Calculated properties

Compound & Case & Functional & Remark & Core-level Hf 4f7/2 binding energy (from the vacuum level of the adsorbate-free surface, calibrated to one measured line) [eV] \\
\hline
OH-terminated amorphous HfO2 (6.7 OH nm⁻²) & surface Hf atom (bonded to 6 O, and to N of the adsorbate; 3.0 Å below the adsorbate-free surface's top heavy atom) beside intact adsorbed Al(NMe2)3, coverage = 0.84/nm2 & r2SCAN ΔSCF on r2SCAN+rVV10 geometries & its lab check passed, but had no case like this; one small patch, and a learned potential made the glass; its calibration, in a metal, may not carry over; at best metastable, as a reacted form is lower; less sure for a transition metal in a compound & 20.90 \\